First-principles data

crystal & case & functional & remark & initial-state O 1s binding-energy shift (relative to its element's mean in the defect-free film) [eV] & initial-state O 1s binding-energy shift (relative to the same atom without the defect) [eV] \\
\hline
InGaZnO4 (amorphous) & O atom (bonded to 2 In and 2 Zn; 3.18 Å from the defect) at an O vacancy (charge 0; the missing O was bonded to 1 In, 1 Ga and 2 Zn; nearest metals Ga at 1.5 Å, Zn at 1.7 Å, In at 2.3 Å, Zn at 2.6 Å and Zn at 3.3 Å) & r²SCAN & not checked against measurements; a learned potential made the glass; with the core hole its sign may differ & 0.46 & 0.02 \\